First-principles data

non-crystalline In-Zn oxide of metal composition In:Zn = 1:5, O atom (neighbours In at 2.12 Å (which has 4 O), In at 2.13 Å (6 O), In at 2.15 Å (5 O); 2.91 Å from the defect) at an O vacancy (charge +1; the missing O was bonded to 1 In and 3 Zn; nearest metals Zn at 2.0 Å, In at 2.0 Å, Zn at 2.3 Å, Zn at 2.4 Å and Zn at 3.6 Å); LAK on r2SCAN geometries (remark: a learned potential made the glass; this form is never the stable one in HSE06); s contribution to the local spin moment in the PAW sphere 0.005 electrons; p component of the local spin magnetization in the PAW sphere 0.070 electrons
am-InGaZnO₄, O atom (bonded to 2 In and 1 Ga at 1.86 to 2.20 Å), melt-quench model no. 8, without defects; LAK on r2SCAN geometries (remark: such values missed their lab check; a learned potential made the glass); ¹⁷O quadrupole coupling constant (C_Q) 4.39 MHz
hexagonal gallium(III) nitride (No. 186), Mn on Ga's site at the prismatic stacking fault on (11-20), 1/2[1-101] shift, net charge -1 in units of the elementary charge; r²SCAN; net atomic charge of Mn from Bader analysis, site nearest the fault plane 1.29 e; dNN(Mn), site closest to fault plane 2.018 Å; Bader charge of Mn far from the fault 1.31 e; nearest-neighbor distance of Mn far from the fault 2.065 Å
free pair of neutral lithium and rhenium atoms, lowest-lying state found, measured from the free-atom dissociation limit; scalar-relativistic ωB97M-V (remark: not checked against measurements); V(r = 0.4 Å) 704.6 eV; V(r = 0.45 Å) 505.1 eV; V(r = 0.5 Å) 368.9 eV; V(r = 0.6 Å) 207.4 eV
reaction Cu(acac)2(g) + 4 AlH3(N(CH3)3)(g) → CuAl2(s) + 2 AlH2(acac)(g) + 4 N(CH3)3(g) + 4 H2(g), acac: acetylacetonate; RPBE//rev-vdW-DF2 (remark: this method missed its lab check, putting depositions too far uphill); reaction energy (electronic) -4.34 eV; free energy change of the reaction at 200 °C, 1 bar of each gas -7.57 eV; free energy change of the reaction at 300 °C, 1 bar of each gas -8.19 eV; free energy change of the reaction at 400 °C, 1 bar of each gas -8.82 eV
amorphous phase of In-Ga-Zn-O with 1:2:1 cation stoichiometry, Ga atom (neighbours O at 1.82, 1.83 and 1.84 Å; nearest metal Zn at 2.79 Å; 1.87 Å from the defect) with the most spin in its sphere at an O vacancy (charge +1; the missing O was bonded to 1 In, 2 Ga and 1 Zn; nearest metals Ga at 1.9 Å, Zn at 2.0 Å, In at 2.3 Å, Ga at 2.5 Å and Ga at 3.1 Å); r²SCAN (remark: a learned potential made the glass; this form is never the stable one in HSE06); s contribution to the local spin moment in the PAW sphere 0.039 electrons; p component of the local spin magnetization in the PAW sphere 0.058 electrons; d spin density integrated over the atom's PAW sphere 0.016 electrons
Ru(C₂H₅)(ads) → Ru(ads) + C₂H₅(ads) on Ru(10-11); harmonic transition-state theory on RPBE//rev-vdW-DF2 (remark: an earlier saddle may be higher); log10 of the rate constant of the forward reaction in s⁻¹ at 200 °C 3.3; log10 of the rate constant of the forward reaction in s⁻¹ at 300 °C 4.8; log10 of the rate constant of the forward reaction in s⁻¹ at 400 °C 5.8; log10 of the reverse rate coefficient in s⁻¹ per surface site at 300 °C, for unit coverages of the reacting species 9.4
perovskite BaZrO3, (110) film at 0% biaxial strain, space group C2/c; r2SCAN+rVV10 (remark: not checked against measurements; its symmetry isn't settled); ⟨Ba–X⟩ bond length 2.961 Å; shortest bond distance involving barium 2.901 Å; ECoN(Ba) 11.9; maximum displacement d_max of Ba from its ideal site 0.00 Å; ⟨Zr–X⟩ bond length 2.098 Å; shortest bond distance involving zirconium 2.098 Å
plasma-free ALD of Rh metal on Rh(111) with the Rh(I) precursor CpRh(CO)2 and O₂, doses: 10 Pa for 2 s then 100 Pa for 10 s, with 5 s purges; a mean-field microkinetic model on RPBE//rev-vdW-DF2 (worse than guessing on published processes) (remark: this model missed its lab check; the model has no sink for the precursor's carbon, so any that stays limits growth; no growth of Rh, with solid C favoured; that may be false, as this functional puts deposition too far uphill); net growth per cycle (GPC) of Rh at 100 °C 0.00 atoms/nm²; net growth per cycle (GPC) of Rh at 200 °C 0.00 atoms/nm²
polar orthorhombic (Pca21) HfO2 with Sn on 6.25% of the cation sites and uncompensated vacancies on 3.12% of the O sites, stress-free, one quasi-random Hf30Sn2O62 cell, single domain, axis 1 the long one and 3 along the polarization as counted from fluorite; r2SCAN+rVV10 (remark: not checked against measurements); piezoelectric coefficient d33 -1.6 pm/V; piezoelectric coefficient d31 -3.5 pm/V; piezoelectric coefficient d32 -2.8 pm/V; piezoelectric coefficient d15 -3.6 pm/V; piezoelectric coefficient d24 6.1 pm/V; effective d33,f of a film clamped by its substrate, along c -3.43 pm/V
bare Cu(111) versus amorphous SiO2 with 4.1 F per nm², initial uptake of (cyclopentadienyl)tris(dimethylamido)hafnium with no inhibitor, precursor at 10 Pa; transition-state theory on optB88-vdW//r2SCAN+rVV10 (no better than guessing on published processes) (remark: r2SCAN+rVV10 missed its lab check on sticking probabilities; first steps on ideal surfaces, not a film's selectivity; one patch of a glass that a learned potential made; the limits are for a further step that takes 1 s or no time; the slab has a lower form; this approach missed its lab check on selectivity; uptake on Cu(111) may be too high); lower limit of log10 of the uptake rate on Cu(111) over that on fluorinated SiO2 (150 °C) -0.1; lower limit of log10 of the uptake rate on Cu(111) over that on fluorinated SiO2 (250 °C) -0.6; lower limit of log10 of the uptake rate on Cu(111) over that on fluorinated SiO2 (350 °C) -0.7; upper limit of log10 of the uptake rate on Cu(111) over that on fluorinated SiO2 (150 °C) 1.7; upper limit of log10 of the uptake rate on Cu(111) over that on fluorinated SiO2 (250 °C) 4.9; upper limit of log10 of the uptake rate on Cu(111) over that on fluorinated SiO2 (350 °C) 6.7
aqueous oxidation of the Si-As bond of SiH2(OH)-AsH2 (a cluster model of arsenic-doped silicon) by peracetic acid, stepwise oxidative pathway, 1 M etchant, 3 added explicit waters; r2SCAN-D4/SMD//B3LYP-D4 (remark: this method missed its lab check); free energy of the product complex with respect to the isolated reactants at 25 °C -362.4 kJ mol⁻¹
wurtzite BeO with Mg on 4.17% of the cation sites, stress-free, one quasi-random Be46Mg2O48 cell; r²SCAN (remark: not checked against measurements); ε11^S (static, ⊥ c) 6.88; low-frequency dielectric constant for E ∥ c, clamped cell 7.71; in-plane optical dielectric constant (perpendicular to c) 2.94; high-frequency dielectric constant parallel to the c axis 2.99
process e⁻ + Ru(OAc)₃ → Ru(OAc)₂ + OAc⁻ (dissociative attachment, gas phase); ωB97M-V//ωB97X-D3(BJ) (remark: not checked against measurements); thermodynamic energy threshold E_thr at 0 K 0.14 eV
3C-SiC (F-43m), O on C's site, in its lowest form at each charge; HSE (remark: not checked against measurements); ΔE^f (q = +2, EF = Ev, hydrostatic, ΔV/V0 = -1.5%) -34 meV; ΔE^f (q = +2, EF = Ev, hydrostatic, ΔV/V0 = +1.5%) 32 meV; change in defect formation energy at -2% biaxial strain in the (001) plane, most favorable orientation, charge state +2, Fermi level at the VBM 97 meV; change in defect formation energy at +2% biaxial strain in the (001) plane, most favorable orientation, charge state +2, Fermi level at the VBM 340 meV; change in defect formation energy at -1% strain under uniaxial stress along [110] for charge state +2, most favorable orientation, Fermi level at the VBM 120 meV; change in defect formation energy at +1% strain under uniaxial stress along [110] for charge state +2, most favorable orientation, Fermi level at the VBM 91 meV
CHCHCHCHC adsorbate on Ir(111); rev-vdW-DF2; Bader net charge Q_ads -0.50 e; ΔΦ (after minus before adsorption) at one adsorbate per 1.03 nm² -0.93 eV; highest harmonic wavenumber of the adsorbate 3068 1/cm
additional O atom in a-Ta₄N₅, mean over cells, most stable site half filled in equilibrium with ideal triplet O2 gas; RPBE on rescaled r2SCAN geometries (remark: not checked against measurements; a most stable site has a host atom moved to another place, and a lower one may have been missed; a learned potential made the glass); log10 of the gas pressure in bar at 25 °C -114.0; log10 of the gas pressure in bar at 100 °C -89.2; log10 of the gas pressure in bar at 400 °C -45.3
V_O near the a-HfO₂/a-InGaZn₄O₇ interface, at a depth of 0.9 Å in amorphous InGaZn₄O₇ from interface 2; HSE (remark: one site in one model; the glass itself may hold the carrier; this method missed its lab check); Fermi level above the amorphous InGaZn₄O₇ VBM at which charge states +1 and 0 have equal formation energy 1.71 eV
Σ15 (5-12)[11-2] symmetric tilt grain boundary in bcc Mo; r²SCAN; minimum Mo-Mo internuclear distance 2.45 Å
isolated slab with 2 metal-atom layers built from bulk P42/nmc HfO₂ in the (110) orientation, hkl in the 3.6 × 3.6 × 5.2 Å cell setting, O → 2 F substitution at a coverage of 2 per 26 Å² on each surface; HSE06 on r2SCAN+rVV10 geometries (remark: not checked against measurements); energy of the parent bulk crystal relative to the bulk monoclinic (P21/c) phase 154.7 meV per cation
amorphous Al₂O₃ with 7.2 F/nm², ligand transfer F* + AlCl(CH3)2 → CH3* + AlFCl(CH3), which hands CH3 to a top Al atom (originally bonded to 2 O and 2 F), periodic surface cell, 1.11 nm² in area; ωB97M-V//r2SCAN+rVV10 (remark: r2SCAN+rVV10 missed its lab check on barriers; a higher saddle may lie on the way; one patch of a glass that a learned potential made; the surface is metastable, as it has a lower form); activation energy from the adsorbed state 1.00 eV; energy of the transition state relative to the isolated reactants -0.95 eV; reverse barrier from the adsorbed products 0.48 eV; max_(i<j) (Ej − Ei) along the reaction path, including desorption 1.82 eV
parallel bilayer of MoSe2 with its upper layer shifted 5/12 of the cell's long diagonal from AbA AbA stacking, at -2% biaxial strain, sites lettered from the bottom, anions in capitals, AbA BcB is at 1/3; r2SCAN+rVV10 (remark: not checked against measurements); total energy referenced to the AbA BcB-stacked structure 7.70 meV per unit cell; interlayer spacing d (between the facing atomic planes) 3.348 Å; potential step (top vacuum minus bottom vacuum) -27.1 mV
C₂H₆ on unpassivated TiN(100), undissociated, 0.86 molecules/nm²; r2SCAN+rVV10 (remark: this method missed its lab check); adsorption energy (negative if bound) -0.33 eV
low-k organosilicate glass (SiCOH) with a 1:3 CH3:Si ratio (Si₃₀C₁₀O₅₅H₃₀ supercell), reaction Si-CH3 + NH3 → Si-NH2 + CH4 of one molecule with one Si-CH3 bond, single site chosen for a low-energy transition state: bond length 1.83 Å, Si under attack with 3 O and 1 C neighbors, departing C with 3 H and 1 Si neighbors and angles to the bond of 110°, 111° and 112°; r2SCAN+rVV10 (remark: this method missed its lab check on reaction energies; the glass is a bond-switching model); energy of reaction (referenced to the free gas and pristine glass, with the byproduct desorbed to the gas phase, negative when favorable) -0.80 eV